Computed values

[LDA] SrCuSb (space group P4/nmm, no. 129): heat of formation = -0.67 eV/atom
[GGA-PBEsol] ScCu5Sb (space group P4/mmm, no. 123): heat of formation = 0.06 eV/atom
[OFR2] TiCu7 (space group P-6m2, no. 187) (remark: doubtful: it includes the strain energy of another functional's geometry): heat of formation = 0.04 eV/atom
[MACE-MPA-0 (machine-learned potential)] BaIrPtO6 (space group P312, no. 149): heat of formation = -1.34 eV/atom